Calculated properties

rev-vdW-DF2//r2SCAN+rVV10 gives adsorbed N2O on rutile TiO2(110) after chlorination to 2.6 terminal plus 2.6 bridging Cl per nm² (intact molecule, surface coverage 0.87 nm^-2) (remark: not checked against measurements; depends on the slab's thickness) an adsorption energy (negative if bound) of -0.49 eV.

HSE06 on r2SCAN geometries predicts that an O atom (bonded to 3 In and 1 Ga; 3.10 Å from the defect) at interstitial H (charge +1; as a hydroxyl; nearest metals In at 2.6 Å, In at 2.6 Å, In at 2.6 Å, Zn at 2.7 Å and Zn at 3.0 Å) in amorphous InGaZnO4 (cooled at 3 K/ps) (remark: such values missed their lab check; a learned potential made the glass) has a quadrupole coupling C_Q of ¹⁷O of 2.88 MHz.

RPBE at r2SCAN's lattice predicts that the O–C complex (O_N–C_B) in c-boron nitride (Cs geometry, charge q = -1) has a mean distance from C to 2 N neighbours (for the defect's C) of 1.441 Å and a mean distance from O to 2 B neighbours (for the defect's O) of 1.461 Å.

r2SCAN+rVV10 predicts that the reaction Al* + 3 F* + Hdmae(g) → Al vacancy + AlF2(dmae)(g) + HF(g) (dmae = 2-dimethylaminoethoxide) at a top Al atom (originally bonded to 3 F and 3 O) on α-Al2O3(0001) slab with a fluorinated surface holding 10.2 F per nm² (with surface reconstruction, 1.37 nm² surface cell) (remark: this method missed its lab check on which materials etch; the surface has many rebuilt forms, and lower ones may exist) has an overall reaction energy per atom removed of 3.89 eV.

HSE06-D3(BJ)//r2SCAN+rVV10 gives the reaction In-O-H* + ZnEt2 → In-O-ZnEt* + C2H6 (next cycle's ligand exchange; following O-H* + InMe3 → O-InMe2* + CH4 and then O-InMe2* + H2O → O-InMe(OH)* + CH4 and then O-InMe(OH)* + H2O → O-In(OH)2* + CH4; the grafted In is bonded to one O and one OH of the surface) on α-cristobalite SiO2(101) with 4.9 single silanols per nm² (1.63 nm² cell) (remark: other bonds change too; the starting surface has a lower form) a computed gap of the thin slab with its surface states (after the step, with any gaseous product gone) of 3.92 eV, a highest occupied level of the slab (after the step, with any gaseous product gone, relative to vacuum) of -6.51 eV and a lowest unoccupied level of the slab (after the step, with any gaseous product gone, relative to vacuum) of -2.59 eV.

LAK on r2SCAN geometries gives a Ga atom (with a share of the trapped electrons; neighbours O at 1.88, 1.89 and 1.96 Å; nearest metal Ga at 2.41 Å; 2.7 Å from the defect) at interstitial H (charge -1; as a hydroxyl; nearest metals Ga at 2.3 Å, Ga at 2.5 Å, Ga at 2.6 Å, Ga at 2.7 Å and Ga at 2.7 Å) in amorphous indium-gallium oxide (1:5 In:Ga) (remark: such values missed their lab check; a learned potential made the glass; metals trap two of the electrons, and in HSE06 such forms are almost never as stable as charge +1; includes a lasting rearrangement of the glass) a quadrupole coupling C_Q of ⁷¹Ga of -32.0 MHz and a field-gradient asymmetry η of 0.24.

r2SCAN with HSE06 band edges + a polaron self-interaction correction predicts that a Sr dopant on a Hf site (Sr_Hf) in ordered Hf0.5Zr0.5O2 (space group P21, No. 4) (ordered alloy) (remark: a charge may not be stable) has a zero phonon line (electron capture at charge -1) of 4.46 eV, a relaxation energy (electron capture at charge -1) of 1.39 eV, a mean phonon energy (electron capture at charge -1) of 65 meV, a lower bound on the Huang Rhys factor (electron capture at charge -1) of 21.3, a classical barrier to nonradiative capture (electron capture at charge -1) of 1.68 eV and an emission width at 300 K (electron capture at charge -1) of 0.77 eV.

HSE06 hybrid DFT gives the Zr self-interstitial (Zr_i) in baddeleyite (zirconium oxide) (spin magnetic moments of 1 and 0 μB in charge states +3 and +2, respectively) (remark: such values missed their lab check) a relaxation energy (charge +3, from the geometry of charge +2) of 0.79 eV, a Huang Rhys factor (charge +3, from the geometry of charge +2) of 19, an effective phonon energy (charge +3, along the +3/+2 configuration coordinate) of 33 meV, a relaxation energy (charge +2, from the geometry of charge +3) of 0.70 eV, a Huang Rhys factor (charge +2, from the geometry of charge +3) of 18 and an effective phonon energy (charge +2, along the +3/+2 configuration coordinate) of 30 meV.

DD-PBE0 on HSE06 geometries predicts that a defect pair of a vanadium dopant on a Si site and a Cl dopant on a C site in 4H-carborundum (4H polytype, charge +3, spin 1/2, on the quasi-cubic site of C and the quasi-cubic site of Si, about Cs symmetry, nucleus: Cl with 3 Si at 2.30 to 2.31 Å and 1 V at 2.47 Å, part of the defect, 2.47 Å from the atom with the most spin) (remark: the isotropic part lacks core polarization) has an isotropic ³⁵Cl hyperfine coupling a of -4.00 MHz and an axial ³⁵Cl hyperfine coupling b (A∥ = a + 2b) of -0.55 MHz.

HSE06 hybrid DFT predicts that the O–Ti complex (O_i–Ti_Hf) in monoclinic hafnium dioxide (charge -1, spin 1/2, about C1 symmetry, nucleus: O with 3 Hf at 2.05 to 2.10 Å, 4.43 Å from the atom with the most spin) (remark: this charge is never the stable one; the sign means little, as η is near 1) has a quadrupole coupling eQVzz/h of ¹⁷O of -0.87 MHz and a field-gradient asymmetry η of 0.93.

r2SCAN+rVV10//rev-vdW-DF2 predicts that SiF3N(CH3)2 adsorbed on Si/Ti-terminated Ti5Si3(0001) (remark: the same calculation in rev-vdW-DF2 missed its lab check; run without spin, with rev-vdW-DF2's change with spin added; the program warned about an electronic state) has an adsorption energy (negative if bound) of -2.28 eV and a formation energy (against CH4(g), NH3(g), SiH4(g), HF(g) and H2(g)) of -4.94 eV.

PBE0-D3(BJ)/SMD//B3LYP-D4 gives aqueous Si–N bond cleavage in SiF3-NHSi(NH2)3 (Si3N4 cluster model) by H2O with the assistance of H3PO4 (with 3 extra explicit water molecules and 1 M etchant, via an associative route) (remark: this method missed its lab check) a Gibbs energy of the reactant complex relative to the separated reactants (25 °C) of -12.3 kJ/mol, a Gibbs energy of the first transition state relative to the separated reactants (Si-O forms, 25 °C) of 2.4 kJ/mol, a Gibbs energy of the first intermediate relative to the separated reactants (adduct, 25 °C) of -10.1 kJ/mol, a Gibbs energy of the second transition state relative to the separated reactants (H transfer, 25 °C) of -9.2 kJ/mol, a Gibbs energy of the second intermediate relative to the separated reactants (adduct, 25 °C) of -48.4 kJ/mol and a Gibbs energy of the third transition state relative to the separated reactants (H transfer, 25 °C) of -30.1 kJ/mol.

a mean-field microkinetic model on r2SCAN+rVV10//rev-vdW-DF2 (worse than guessing on published processes) predicts that thermal ALD of NiAl on Al/Ni-terminated NiAl(110) from Ni(iPr-amd)2, then AlCl3, then H2 (doses: 10 Pa for 2 s then 100 Pa for 10 s then 100 Pa for 10 s, with 5 s purges, iPr-amd: N,N'-diisopropylacetamidinate) (remark: this model missed its lab check; the precursor already loosens a ligand as it lands; the model has no sink for the precursor's carbon, so any that stays limits growth; self-limited growth, off the film's composition) has a net Al growth per cycle (400 °C) of 0.77 atoms/nm² and a net Ni growth per cycle (400 °C) of 2.3 atoms/nm².

r2SCAN+rVV10 predicts that polar orthorhombic (Pca21) ZrO2 with La on 3.12% of the cation sites and V on 3.12% of the cation sites (zero stress, single Zr30LaVO64 SQS cell, homogeneous polarization switching with polar and spacer layers interchanged) (remark: this method missed its lab check; real films switch at far lower fields) has an intrinsic coercive field from the path's steepest slope (forward) of 6.4 MV/cm and an intrinsic coercive field from the path's steepest slope (backward) of 7.4 MV/cm.

DFT (PBEsol) gives MgO:Be (rock salt, 8 Be_Mg in 16 f.u.) (single-domain crystal at 0 K modeled by one zero-stress SQS, strain held fixed, space group P1, pseudocubic lattice constants a ≤ b ≤ c) (remark: the same calculation in r2SCAN+rVV10 missed its lab check; the rock-salt cell is probably only metastable; the rock-salt cell is far from its ideal form; r2SCAN+rVV10 misses the rise in permittivity seen in real (Be,Mg)O films) a lowest principal static permittivity of 8.33, a middle principal static permittivity of 9.45 and a highest principal static permittivity of 10.3.

r2SCAN+rVV10 on rev-vdW-DF2 geometries predicts that an ordered monolayer of the thiol C10H5F17S (R-SH → RS* + ½ H2, R = 1H,1H,2H,2H-perfluorodecyl) on unmodified aluminum (111) (packing density 3.63 molecules/nm², 1 per supercell) (remark: not checked against measurements; a thicker slab binds a little more weakly) has a reaction energy per molecule (from the uncoated surface and the gas, negative if favourable) of -1.97 eV.

r2SCAN meta-GGA gives NiSi2 (space group Fm-3m) (fluorite-type structure, in tension along [111], other stresses relaxed) a true tensile stress (at 1% tensile strain) of 2.45 GPa, a true tensile stress (at 2.5% tensile strain) of 5.53 GPa, a true tensile stress (at 5% tensile strain) of 9.37 GPa, a true tensile stress (at 7.5% tensile strain) of 12.3 GPa, a true tensile stress (at 10% tensile strain) of 15.5 GPa and a true tensile stress (at 12.5% tensile strain) of 18.3 GPa.

PBEsol ΔSCF on r2SCAN+rVV10 geometries gives a surface Ti atom (bonded to 5 N, and to C of the adsorbate; 0.1 Å above the adsorbate-free surface's top heavy atom) beside intact adsorbed CH3 on bare TiN(100) (coverage 0.86 per nm²) (remark: its lab check passed, but had no case like this; its calibration, in a metal, may not carry over) a core-level Ti 2p3/2 binding energy (from the Fermi level, calibrated to one measured line) of 455.03 eV.

TASK predicts that the Si vacancy near the interface of an Al2O3 layer on 4H-SiC(0001) (z = 5.9 Å on the 4H-SiC side of interface 1 (Si-face (0001) 4H-SiC against Al2O3), bonded to 4 C atoms) (remark: one site in one model; a metastable level in HSE06; the defect moves or rebonds away from this site; the same calculation in HSE06 missed its lab check) has a transition level above valence band of 4H-SiC (+1/-1) of 1.40 eV.

r2SCAN meta-GGA gives B on Ga's site next to a vacancy of Ga in zinc-blende GaAs (space group F-43m) (charge -1, Cs symmetry, local vibrational mode: the 2nd highest of 3) a share of the mode's kinetic energy (on the defect's B) of 0.93, a share of the mode's kinetic energy (on an As 2.19 Å from the defect's B, the higher in share of 2 such) of 0.02, a share of the mode's kinetic energy (on an As 2.19 Å from the defect's B, the lower in share of 2 such) of 0.02 and an angle of the motion from a ⟨110⟩ direction (for the defect's B) of 1 degrees.

r2SCAN+rVV10 predicts that the etch step (*N)2Si(OH)2 + H2O(g) + H2O(g) → (*N)Si(OH)3 + *NH + H2O(g) (H2O breaking the Si-N back bond, with a second H2O as the proton's relay; once the site has reacted with 1 H2O) on amorphous Si3N4 with 4.3 NH2 and 4.3 NH per nm² (at the Si that starts bonded to O at 1.63, O at 1.66, N at 1.75 and N at 1.79 Å, whose 1.75 Å bond breaks, 1.16 nm² cell) (remark: its edge-sharing tetrahedra may be unusually reactive; one patch of a glass that a learned potential made; one site of one small amorphous model; the surface is metastable, as it has a lower form) has a highest occupied level of the slab (after the step, with any gaseous product gone, relative to vacuum) of -4.72 eV, a lowest unoccupied level of the slab (after the step, with any gaseous product gone, relative to vacuum) of -0.85 eV and a change in the cell's outward dipole (after the step, with any gaseous product gone, from the surface before the step) of 0.16 e Å.

ωB97M-V/SMD//B3LYP-D4 gives the second intermediate in the aqueous cleavage of the Si-Si bond of SiF3-SiH3 (a cluster model of silicon) by water (helped by NH3) (3 further explicit waters, etchant at 1 mol/L, associative path; at this point: with the bond broken and a new group on the center) an intrinsic atomic orbital charge on the central Si of 2.11 e, an intrinsic atomic orbital charge on the leaving Si of -0.29 e and a Si-O Wiberg bond order (new bond) of 0.87.

r2SCAN molecular dynamics predicts that a recoiling Sb atom in AlSb (space group F-43m) (bonded to 4 Al, 144-atom cell at 0 K, kicked about 3° off [-1-1-1], 3° from pointing at a bonded neighbour, on a line that passes 0.1 Å from the Al atom 2.7 Å ahead, one trajectory after a recoil of 10.9 eV) has a distance of the struck atom from its site (at 76.98 fs) of 1.70 Å, a distance of the struck atom from its site (at 113.46 fs) of 1.90 Å, a distance of the struck atom from its site (at 170.18 fs) of 1.93 Å, a distance of the struck atom from its site (at 257.84 fs) of 1.52 Å, a distance of the struck atom from its site (at 384.45 fs) of 0.07 Å and a distance of the struck atom from its site (at 574.37 fs) of 1.45 Å.

r2SCAN with semicore states gives an O atom (bonded to 2 In and 1 Zn at 1.92 to 2.21 Å) in amorphous indium-zinc oxide (5:1 In:Zn) (non-defective cell, melt-quench realization 6) (remark: such values missed their lab check; a learned potential made the glass) a quadrupole coupling C_Q of ¹⁷O of 2.03 MHz.

PW6B95-D3(BJ)//ωB97X-D3(BJ) gives the reactant complex of the gas-phase ligand exchange Rh(MeCp)(chd) + Al(CH3)3 → Rh(CH3)(chd) + Al(MeCp)(CH3)2 (singlet; chd: 1,3-cyclohexadiene) (remark: not checked against measurements) an enthalpy at 298 K relative to the separated reactants of -35.3 kJ/mol.

r2SCAN+rVV10 predicts that a bilayer of GaSe-type Ga2SSe (S-Ga-Ga-Se from the bottom) on GaS in AbbA CaaC stacking (sites lettered from the bottom, anions in capitals, strained to a common lattice) (remark: not checked against measurements) has a valence band maximum relative to the vacuum above (at 0.14 of the way from Γ to K) of -5.912 eV, a share of the valence band maximum on layer 1 from the bottom of 53 %, a share of the valence band maximum on layer 2 from the bottom of 47 %, a conduction band minimum relative to the vacuum above (at 0.96 of the way from Γ to M) of -3.584 eV, a share of the conduction band minimum on layer 1 from the bottom of 77 % and a share of the conduction band minimum on layer 2 from the bottom of 23 %.

optB88-vdW//rev-vdW-DF2 gives Ru(chd) adsorbed on Al/Ru-terminated RuAl(110) (chd: 1,3-cyclohexadiene) (remark: the same calculation in rev-vdW-DF2 missed its lab check) a formation energy (against Ru(s), CH4(g) and H2(g)) of 5.64 eV.

HSE06 hybrid DFT predicts that a Zn dopant on an Al site (Zn_Al) in wurtzite aluminium nitride (charge +1, spin 1, about Cs symmetry, nucleus: N with 4 Al at 1.88 to 1.91 Å, 2.98 Å from the atom with the most spin, mean of 3 alike) has an isotropic ¹⁴N hyperfine coupling a of 0.96 MHz, an axial ¹⁴N hyperfine coupling b (A∥ = a + 2b) of 1.37 MHz, a quadrupole coupling eQVzz/h of ¹⁴N of 0.36 MHz, a field-gradient asymmetry η of 0.16, a net spin on the atom (in its Voronoi cell) of 0.048 electrons and a net s spin on the atom (in its PAW sphere) of 0.001 electrons.

r2SCAN+rVV10 gives the reaction BCl3 → BCl2* + Cl* (dissociative adsorption) on bare wurtzite ZnO(10-10) (simulation box cross-sectional area: 1.34 nm2) (remark: charges from the smooth valence density) a Bader charge of the reacting Zn atom at the transition state of 1.26 e, a Bader charge of the reacting O atom at the transition state of -1.50 e, a Bader charge of the reacting B atom at the transition state of 2.11 e and a Bader charge of the reacting Cl atom at the transition state of -0.58 e.

HSE06 on r2SCAN geometries predicts that an O atom (bonded to 3 Ga; to 4 Ga without the defect; 2.71 Å from the defect) at an O vacancy holding two H (charge 0; as two H on metals; the missing O was bonded to 2 Ga and 1 Zn; nearest metals Ga at 2.0 Å, Zn at 2.0 Å, Ga at 2.3 Å, Ga at 3.2 Å and Ga at 3.2 Å) in amorphous gallium-zinc oxide (2:1 Ga:Zn) (remark: such values missed their lab check; a learned potential made the glass) has a quadrupole coupling C_Q of ¹⁷O of 4.17 MHz.

rev-vdW-DF2 predicts that the band of the C-C stretch of CH bonded to two C and Ru (the 3rd highest in wavenumber of 4 such; one mode per cell) at the reacting site after the step RuCp2 → C10H9Ru* + H* (RuCp2 dissociates at a C-H bond of a ring) on bare Ru(0001) (1.0 nm² cell) (remark: such values missed their lab check in r2SCAN+rVV10; the product may have lower forms) has a harmonic wavenumber of 1099 cm-1.

RPBE on r2SCAN geometries predicts that vacancy-mediated Pt diffusion in AlIr (space group Pm-3m, No. 221) (on the Al sublattice, in a pair with one Al vacancy) (remark: the same calculation in r2SCAN missed its lab check; may not be converged with the cell's size; an upper bound) has an activation energy of diffusion at a fixed vacancy concentration of 2.65 eV.